## CaY2CF4 [R-3m]
r2SCAN results
volume per atom: 14.2 Å³/atom

## Mg5Cu3Sb5 [P3m1]
r2SCAN results
volume per atom: 22.1 Å³/atom